Simulation summary

| Formula | Symmetry | Case | Theory | Density of states within about 0.4 eV of the Fermi level [states/eV per atom] |
|---|---|---|---|---|
| tetragonal Ti₃NbPt₁₂ | P4/mmm, tetragonal | neutral Ti-on-Pt antisite defect (site 2 of 5), 32-atom supercell | r²SCAN | 0.654 |
| monoclinic ordered SnS₀.₇₅Se₀.₇₅Te₀.₅ | Pm, monoclinic | neutral Sn-on-Te antisite defect (site 2 of 2), 24-atom supercell | SOGGA11 | 0.229 |